{"formula": "K2CrTe2", "sg": "C2/m", "xc": "r2SCAN meta-GGA", "ρ [g/cm3]": 3.51, "ΔE vs. competing phases [meV atom⁻¹]": 32, "cohesive energy per atom [eV atom⁻¹]": 2.84, "density of states at the Fermi energy [per eV per atom]": 0.16}